- SnMoS2Se2 (P3m1), (0001)-plane biaxial strain: +0.8%: PBE+D3(BJ) near-Fermi-level density of states (DOS, window half-width ≈ 0.2 eV) 0.234 states/eV per atom, strain energy 1.390 meV per atom, ⟨σ_∥⟩ (tension positive) 1.264 GPa
- CaNiPCl (I-4m2): RPBE near-Fermi-level density of states (DOS, window half-width ≈ 0.2 eV) 0.677 states/eV per atom
- FeCo9 (P-6m2): DFT (PBEsol) near-Fermi-level density of states (DOS, window half-width ≈ 0.2 eV) 0.948 states/eV per atom, electron spin polarization in an energy window around E_F -59.86 %, largest single-site spin moment (m_max) 2.374 μ_B
- Ag2Te (Cmce): DFT (PBEsol) near-Fermi-level density of states (DOS, window half-width ≈ 0.2 eV) 0.115 states/eV per atom
- MnFePtNi (Pmmm), (010)-plane biaxial strain: +2.4%: LAK near-Fermi-level density of states (DOS, window half-width ≈ 0.2 eV) 0.479 states/eV per atom, avg. Fermi velocity v_F 4.785 10⁵ m/s, electron spin polarization in an energy window around E_F -34.26 %, largest single-site spin moment (m_max) 3.872 μ_B
- TaWMo6 (Pm): DFT (PBE) near-Fermi-level density of states (DOS, window half-width ≈ 0.2 eV) 0.555 states/eV per atom
- Sr2RuO2S2 (Imm2): DFT (PBEsol) near-Fermi-level density of states (DOS, window half-width ≈ 0.2 eV) 0.434 states/eV per atom
- Mo6PtAl (Pm-3), +2% uniaxial strain along [001], other dimensions held: DFT (PBE) (remark: doubtful) near-Fermi-level density of states (DOS, window half-width ≈ 0.2 eV) 0.627 states/eV per atom
- CaPbP (P-6m2): r2SCAN meta-GGA near-Fermi-level density of states (DOS, window half-width ≈ 0.2 eV) 0.347 states/eV per atom, avg. Fermi velocity v_F 6.501 10⁵ m/s
- IrCuAl5 (Cm): LAK near-Fermi-level density of states (DOS, window half-width ≈ 0.2 eV) 0.282 states/eV per atom
- InGaPSb (Pm), (001)-plane biaxial strain: -0.75%: DFT (PBE) near-Fermi-level density of states (DOS, window half-width ≈ 0.2 eV) 0.068 states/eV per atom, strain energy 1.047 meV per atom, ⟨σ_∥⟩ (tension positive) -0.761 GPa
- Mg6LuSc (P-6m2): r²SCAN+rVV10 near-Fermi-level density of states (DOS, window half-width ≈ 0.2 eV) 0.804 states/eV per atom
- rock-salt TiN, +0.5% axial strain in the [110] direction: DFT-LDA near-Fermi-level density of states (DOS, window half-width ≈ 0.2 eV) 0.407 states/eV per atom, avg. Fermi velocity v_F 7.221 10⁵ m/s
- MnFeCo2Ni4 (Pmm2): DFT (PBE) near-Fermi-level density of states (DOS, window half-width ≈ 0.2 eV) 0.898 states/eV per atom, electron spin polarization in an energy window around E_F -31.69 %, largest single-site spin moment (m_max) 3.250 μ_B
- TiTaSi2 (P-6m2): LDA (VWN) near-Fermi-level density of states (DOS, window half-width ≈ 0.2 eV) 0.429 states/eV per atom, avg. Fermi velocity v_F 6.422 10⁵ m/s
- PdAu (R-3m): DFT (PBEsol) (remark: doubtful) near-Fermi-level density of states (DOS, window half-width ≈ 0.2 eV) 0.651 states/eV per atom
- VGe3 (Pm-3n), -1.5% axial strain in the [111] direction: DFT (PBE) near-Fermi-level density of states (DOS, window half-width ≈ 0.2 eV) 0.544 states/eV per atom, largest single-site spin moment (m_max) 1.395 μ_B
- BaGe (Cmcm): DFT-LDA near-Fermi-level density of states (DOS, window half-width ≈ 0.2 eV) 0.311 states/eV per atom, arithmetic mean of the Voigt and Reuss shear moduli 17.82 GPa, VRH Young's modulus 45.96 GPa
- WMo2 (Fmmm): DFT (PBEsol) near-Fermi-level density of states (DOS, window half-width ≈ 0.2 eV) 0.540 states/eV per atom, avg. Fermi velocity v_F 7.777 10⁵ m/s
- InAlAsSb (Pmm2): DFT (PBEsol) near-Fermi-level density of states (DOS, window half-width ≈ 0.2 eV) 0.399 states/eV per atom
- AuInSe2 (P3m1): r2SCAN meta-GGA near-Fermi-level density of states (DOS, window half-width ≈ 0.2 eV) 0.178 states/eV per atom, avg. Fermi velocity v_F 3.349 10⁵ m/s
- Ga2AlSb3 (C2/m), (001)-plane biaxial strain: +1%: r2SCAN meta-GGA near-Fermi-level density of states (DOS, window half-width ≈ 0.2 eV) 0.330 states/eV per atom, strain energy 1.682 meV per atom, ⟨σ_∥⟩ (tension positive) 1.163 GPa
- Zr2CSi (Pmmn), at 4.5 GPa: DFT (PBE) near-Fermi-level density of states (DOS, window half-width ≈ 0.2 eV) 0.268 states/eV per atom
- IrCo2NiAl4 (Pmm2): WC near-Fermi-level density of states (DOS, window half-width ≈ 0.2 eV) 0.499 states/eV per atom, electron spin polarization in an energy window around E_F 10.36 %, largest single-site spin moment (m_max) 0.423 μ_B
- CdSe (Fm-3m): DFT-LDA (remark: doubtful) near-Fermi-level density of states (DOS, window half-width ≈ 0.2 eV) 0.219 states/eV per atom
- ordered PdGe0.25Si0.75 (Pm): DFT-LDA near-Fermi-level density of states (DOS, window half-width ≈ 0.2 eV) 0.276 states/eV per atom
- Zr2VC (P63/mmc): DFT (PBEsol) near-Fermi-level density of states (DOS, window half-width ≈ 0.2 eV) 0.989 states/eV per atom, electron spin polarization in an energy window around E_F 42.90 %, largest single-site spin moment (m_max) 1.070 μ_B
- In2O (Pn-3m): DFT (PBE) near-Fermi-level density of states (DOS, window half-width ≈ 0.2 eV) 0.544 states/eV per atom
- BiSe3 (P4/mmm), on the lattice of AuSe3: PBE+D4 near-Fermi-level density of states (DOS, window half-width ≈ 0.2 eV) 0.483 states/eV per atom, c11 268.3 GPa, c12 69.50 GPa, c13 74.63 GPa, c33 220.6 GPa, c44 -2.89 GPa
- BaCaCd4Sb4 (P2/m): DFT (PBE) near-Fermi-level density of states (DOS, window half-width ≈ 0.2 eV) 0.030 states/eV per atom
- TiAlO3 (R3c), +3% axial strain in the [1-100] direction: DFT-LDA near-Fermi-level density of states (DOS, window half-width ≈ 0.2 eV) 0.516 states/eV per atom, electron spin polarization in an energy window around E_F 97.28 %, largest single-site spin moment (m_max) 0.863 μ_B
- Fe3Sn (P63/mmc), FM: PW91 near-Fermi-level density of states (DOS, window half-width ≈ 0.2 eV) 0.647 states/eV per atom, electron spin polarization in an energy window around E_F -4.36 %, largest single-site spin moment (m_max) 2.233 μ_B; vs measured: Fe3Sn (D0_19, P63/mmc): ordered moment = 2.27 μB (for Fe, 77 K)